Computed values

Q: What does r2SCAN+rVV10 shifted to the HSE06 gap give for C12H15ClO3 (space group P-1)?
A: The refractive index n (λ → ∞) is 1.75, the ε∞ is 3.06, the real part of the complex refractive index at 589 nm is 1.80, the optical anisotropy Δn in the long-wavelength limit is 0.320, the birefringence value (Δn) at λ = 589 nm is 0.389 and the Abbe's number is 19.

Task: estimate the r2SCAN+rVV10 shifted to the HSE06 gap result for Sn(OH)Br (space group C2/m).
Answer: refractive index n (λ → ∞) 2.27, ε∞ 5.15, real part of the complex refractive index at 589 nm 2.41, optical anisotropy Δn in the long-wavelength limit 0.377, birefringence value (Δn) at λ = 589 nm 0.509 and Abbe's number 11

Task: estimate the r2SCAN shifted to the HSE06 gap result for CsTlCeF6 (space group No. 149).
Answer: refractive index n (λ → ∞) 1.53, ε∞ 2.35, real part of the complex refractive index at 589 nm 1.56, optical anisotropy Δn in the long-wavelength limit 0.044, birefringence value (Δn) at λ = 589 nm 0.051 and Abbe's number 32

Task: estimate the r2SCAN+U+rVV10 shifted to the HSE06 gap result for UTiI6 (space group No. 12).
Answer: refractive index n (λ → ∞) 2.25, ε∞ 5.08, optical anisotropy Δn in the long-wavelength limit 0.361, birefringence value (Δn) at λ = 589 nm 1.154, threshold energy for direct absorption of 1 per micrometer 1.42 eV and calculated absorption onset relative to the band gap 0.09 eV